Simulation summary

At the r2SCAN+rVV10 level, an adsorbed Ru monomer on Si(100)-(2×1) with one H at each end of every surface dimer (remark: functionals disagree on its spin) shows a d_TS(ad–Si), shortest, lowest-barrier hop of 2.26 Å, a saddle-point height over the outermost atom of the clean surface, lowest-energy hopping path of -1.66 Å, a Bader charge at the saddle point of the lowest-barrier hop of -0.65 e and a size of the adatom's Hirshfeld spin moment at the activated state of the easiest hop of 1.41 μB.